r2SCAN+rVV10 gives a MoTeS/WSi2N4 van der Waals heterostructure an interfacial binding energy (Eb) of 19.6 meV/Å^2, an interlayer separation of 3.35 Å and an interfacial dipole shift of 0.122 eV. r2SCAN+rVV10 predicts that a PtSTe/WTe2 van der Waals heterostructure has an interfacial binding energy (Eb) of 15.7 meV/Å^2, an interlayer separation of 3.89 Å and an interfacial dipole shift of 0.0186 eV. r2SCAN+rVV10 predicts that a MoSTe/Bi2Te3 van der Waals heterostructure (remark: unreliable, as it has next to no gap) has an interfacial binding energy (Eb) of 15.6 meV/Å^2, an interlayer separation of 3.80 Å and an interfacial dipole shift of -0.127 eV. r2SCAN+rVV10 gives PtO2 on In2Se3-oct an interfacial binding energy (Eb) of 14.6 meV/Å^2, an interlayer separation of 2.97 Å and an interfacial dipole shift of 0.150 eV.